First-principles data

GGA-PBEsol gives the rhombohedral CuInSn(11-20) surface [R-3m, rhombohedral] (film thickness 8.9 Å) a work function Φ of 4.30 eV.

r2SCAN+rVV10 gives the tetragonal Ni₂AgAl₃(1 1 0) surface [P4/mmm, tetragonal] (film thickness 8.1 Å) a work function Φ of 4.74 eV.

r²SCAN predicts that the (001) surface of CaPdIn2 [Cmcm] (3.9 Å film) has a work function Φ of 3.67 eV.

r2SCAN+rVV10 predicts that the monoclinic ordered Hf₀.₅Ti₀.₅Ni(0 1 0) surface [P2₁/m, monoclinic] (film thickness 5.9 Å) has a work function Φ of 4.12 eV.

r²SCAN predicts that the rhombohedral Sc₄Au₃Sn(10-10) surface [R-3m, rhombohedral] (film thickness 6.9 Å) has a work function Φ of 3.51 eV.

GGA-PBEsol gives a sheet of Sn3CuO4 (remark: doubtful) a work function Φ of 4.64 eV.

HSE gives the tetragonal HgSb₂(1 1 0) surface [I4₁/amd, tetragonal] (film thickness 6.2 Å) a work function Φ of 4.46 eV.

r²SCAN predicts that a film, in (110) orientation, of GdAl (ca. 8 Å thick, outermost aluminum exchanged for magnesium) has a work function Φ of 3.80 eV.